Task: estimate the HSE06 result for rhombohedral Sn6Cu3Ni2Co in R-3.
Answer: electronic DOS in a window of about ±0.4 eV centered on the Fermi energy 0.373 states/eV per atom and maximum phonon frequency at Γ (simulation cell) 238.2 1/cm

Task: estimate the r2SCAN result for trigonal Cu2Co in P-3m1.
Answer: electronic DOS in a window of about ±0.4 eV centered on the Fermi energy 0.562 states/eV per atom, spin polarisation near the Fermi level -45.34 %, maximum phonon frequency at Γ (simulation cell) 272.7 1/cm and maximum spin magnetic moment on a single atom 1.886 μB

Q: What does PBEsol give for tetragonal Ga5AlCo4Pt2 in I4/mmm?
A: The electronic DOS in a window of about ±0.4 eV centered on the Fermi energy is 0.409 states/eV per atom.

Q: What does HSE06 give for orthorhombic Ba2Br5 in Ibam (-0.75% biaxial strain in the (001) plane)?
A: The electronic DOS in a window of about ±0.4 eV centered on the Fermi energy is 0.172 states/eV per atom, the E_strain is 0.594 meV per atom and the mean biaxial stress (tension positive) is -0.395 GPa.

Task: estimate the optB88-vdW result for orthorhombic Zn6Ni3Rh2Co in Immm.
Answer: electronic DOS in a window of about ±0.4 eV centered on the Fermi energy 0.559 states/eV per atom

Task: estimate the r2SCAN result for orthorhombic MoVP2 in Pmm2 (3 + 3 superlattice).
Answer: electronic DOS in a window of about ±0.4 eV centered on the Fermi energy 0.491 states/eV per atom

Q: What does r2SCAN give for triclinic InAlCr8 in P-1 (remark: not the ground state; doubtful)?
A: The electronic DOS in a window of about ±0.4 eV centered on the Fermi energy is 0.650 states/eV per atom, the maximum phonon frequency at Γ (simulation cell) is 373.5 1/cm and the formation energy referenced to the I4/m phases of Cr4Al and Cr4In is 15.51 meV per atom.

Q: What does EV93 give for Ga2Sb4N3As3 in Pmm2 (on the lattice of Ga2Al4N3As3)?
A: The electronic DOS in a window of about ±0.4 eV centered on the Fermi energy is 0.331 states/eV per atom.

Q: What does PBEsol give for In6As2SeS3 in C2?
A: The electronic DOS in a window of about ±0.4 eV centered on the Fermi energy is 0.272 states/eV per atom, the G_VRH is 32.98 GPa, the Young's modulus (Voigt–Reuss–Hill average) is 85.10 GPa, the maximum phonon frequency at Γ (simulation cell) is 207.4 1/cm, the Poisson's ratio (Voigt–Reuss–Hill average) is 0.290 and the longitudinal wave speed cL in a polycrystal is 4.215 km/s.

Q: What does HSE12s give for CaZr2Ir2 in Fmmm?
A: The electronic DOS in a window of about ±0.4 eV centered on the Fermi energy is 0.561 states/eV per atom.

Q: What does SCAN give for B2 AgMg in Pm-3m?
A: The electronic DOS in a window of about ±0.4 eV centered on the Fermi energy is 0.277 states/eV per atom.

Task: estimate the MVS result for Ga2SbTe2Se2 in Cm.
Answer: electronic DOS in a window of about ±0.4 eV centered on the Fermi energy 0.421 states/eV per atom

Q: What does r2SCAN give for orthorhombic Cd2SrGeSi in Fmm2?
A: The electronic DOS in a window of about ±0.4 eV centered on the Fermi energy is 0.280 states/eV per atom and the maximum phonon frequency at Γ (simulation cell) is 330.0 1/cm.

Q: What does LDA give for orthorhombic PbSi7C2Ge6 in Imm2?
A: The electronic DOS in a window of about ±0.4 eV centered on the Fermi energy is 0.216 states/eV per atom.

Q: What does LDA give for TiMo2Ga9 in Fmmm?
A: The electronic DOS in a window of about ±0.4 eV centered on the Fermi energy is 0.426 states/eV per atom.

Task: estimate the PBEsol result for monoclinic Mo3Nb5C4 in Cm.
Answer: electronic DOS in a window of about ±0.4 eV centered on the Fermi energy 0.432 states/eV per atom, G_VRH 137.2 GPa, Young's modulus (Voigt–Reuss–Hill average) 347.8 GPa, maximum phonon frequency at Γ (simulation cell) 675.4 1/cm, formation energy referenced to the P-3m1 phases of Mo2C and Nb2C -29.20 meV per atom and Poisson's ratio (Voigt–Reuss–Hill average) 0.267